DFT results

compound, method, result
hexagonal BaVSe3, r2SCAN meta-GGA, CIE L* 58; a* (CIELAB colour) -5; b* -4; chroma C* 6
MoSi2-type Hf2Cu, r2SCAN meta-GGA, reflection dip wavelength λ_dip 620 nm; R at the reflectance dip 50 %